First-principles data

According to r²SCAN+rVV10, a gain peak (mostly the C-H stretch of CH bonded to two C and Ru; the lower in wavenumber of 2 such) in the infrared difference spectrum (after less before, reacting groups only, field normal to the surface, 20 cm-1 line width) of the step Ru(chd)(CO)3 → Ru(chd)(CO)2* + CO (chd = 1,3-cyclohexadiene) on low-cristobalite SiO$_2$(101) (single-silanol coverage: 4.9 nm⁻²) (cell covering 1.6 square nanometres) (remark: not checked against measurements; the product may have lower forms) has an infrared intensity gained (per cell, as that of one line of the same height) of 12 km/mol.